Au2Pb3 [P63/mmc], +1% biaxial strain in the (0001) plane, other dimensions held by vdW-DF → density of states within about 0.2 eV of the Fermi level 0.555 states/eV per atom, energy relative to the unstrained cell 2.347 meV/atom, mean in-plane stress, positive in tension 1.001 GPa
cubic IrRe<sub>3</sub> [Pm-3m, no. 221], +1% biaxial strain in the (001) plane by r2SCAN → density of states within about 0.2 eV of the Fermi level 0.720 states/eV per atom, mean Fermi velocity 5.659 10⁵ m/s, energy relative to the unstrained cell 4.674 meV/atom, mean in-plane stress, positive in tension 5.284 GPa
SSeSn4Te2 [#123], cell parameters taken from Ge4SSeTe2 by HLE17 → density of states within about 0.2 eV of the Fermi level 0.068 states/eV per atom
tetragonal Zr<sub>2</sub>Ca<sub>2</sub>N<sub>5</sub> [P4/mmm, no. 123], on the lattice of Ba2Zr2N5 by PBEsol → density of states within about 0.2 eV of the Fermi level 0.591 states/eV per atom